We ran LAK on r2SCAN geometries on an O atom (bonded to 1 In, 1 Ga and 1 Zn; 3.18 Å from the defect) at an O vacancy (charge 0; the missing O was bonded to 1 Ga and 2 Zn; nearest metals Ga at 1.4 Å, Zn at 1.6 Å, Zn at 2.4 Å, Zn at 3.2 Å and In at 3.5 Å) in low-density amorphous InGaZnO4 (5.24 g/cm³) (remark: such values missed their lab check; a learned potential made the glass) and found that its ¹⁷O quadrupolar coupling constant C_Q is 4.73 MHz.